When NF₃ on Mo(110) with one threefold-hollow O per two surface Mo atoms in a (2×1) arrangement (coverage 0.89 per nm², reacted: split into N (on Mo) and 3 × F (on Mo), 3 F-N bonds opened) is calculated with r2SCAN+rVV10 (remark: not checked against measurements; other products may be lower), the reactive adsorption energy from the gas (negative if exothermic) is -10.71 eV.

When ClF3 adsorbed on bare α-Al2O3(0001) (coverage 0.73 per nm², reacted: split into F2Cl (on Al) and F (on Al), 1 Cl-F bond opened) is calculated with HSE06-D3//r2SCAN+rVV10 (remark: not checked against measurements; other products may be lower), the reactive adsorption energy from the gas (negative if exothermic) is -3.79 eV.